{"compound": "Ru(0001), with a quarter layer of O in hcp hollows (2×2)", "system": "C atom (bonded to O, and to Ru of the surface) of intact adsorbed CO, coverage 0.99 per nm²", "method": "r²SCAN ΔSCF on r²SCAN+rVV10 geometries", "C 1s core-level binding energy relative to E_F (calibrated against one experimental peak) [eV]": 285.58}
{"compound": "am-HfO₂ with a surface OH concentration of 6.7 per nm²", "system": "C atom (bonded to 3 H and C) of intact adsorbed acetic acid, 0.84 nm⁻² coverage", "method": "HSE06 ΔSCF on r²SCAN+rVV10 geometries", "remark": "its lab check passed, but had no case like this; one small patch, and a learned potential made the glass", "carbon 1s ionisation energy referred to the adsorbate-free surface's vacuum level after calibration against a single measured line [eV]": 290.78}
{"compound": "α-cristobalite SiO₂(101) surface with 4.9 single silanol groups per nm²", "system": "C atom (in C9H23HfN2O; bonded to 3 H and N; 3.0 Å above the adsorbate-free surface's top heavy atom) of the adsorbed product of the step O-Hf(NEtMe)3* + iPrOH → O-Hf(NEtMe)2(OiPr)* + HNEtMe (earlier: Hf(NEtMe)4 binds at O-H and loses NEtMe as HNEtMe), 0.61 nm⁻² coverage", "method": "HSE06 ΔSCF on r²SCAN+rVV10 geometries", "remark": "its lab check passed, but had no case like this; the product may have lower forms", "carbon 1s ionisation energy referred to the adsorbate-free surface's vacuum level after calibration against a single measured line [eV]": 291.03}
{"compound": "bare Si(100) in the p(2×2) buckled-dimer reconstruction", "system": "C atom (bonded to 3 H and C; C-C 1.53 Å; one of 2 alike) of intact adsorbed GaEt3, 0.85 nm⁻² coverage", "method": "HSE06 ΔSCF on r²SCAN+rVV10 geometries", "remark": "its lab check passed, but had no case like this; at best metastable, as a reacted form is lower", "carbon 1s ionisation energy referred to the adsorbate-free surface's vacuum level after calibration against a single measured line [eV]": 288.90}
{"compound": "Mo(110)-(2×1)-O (θ = 1/2, 3-fold hollow sites)", "system": "C atom (in C2H5O; bonded to 3 H and C) of reacted SiMe3(OEt) (split into C3H9Si (on O) and C2H5O (on Mo)), 0.89 nm⁻² coverage", "method": "RPBE ΔSCF on r²SCAN+rVV10 geometries", "remark": "its lab check passed, but had no case like this; other products may be lower", "C 1s core-level binding energy relative to E_F (calibrated against one experimental peak) [eV]": 285.05}
{"compound": "clean (111) surface of iridium", "system": "C atom (in C2H5; bonded to 3 H and C) of reacted ZnEt2 (split into C2H5Zn (on Ir) and C2H5 (on Ir)), 0.98 nm⁻² coverage", "method": "RPBE ΔSCF on r²SCAN+rVV10 geometries", "remark": "its lab check passed, but had no case like this; other products may be lower", "C 1s core-level binding energy relative to E_F (calibrated against one experimental peak) [eV]": 283.53}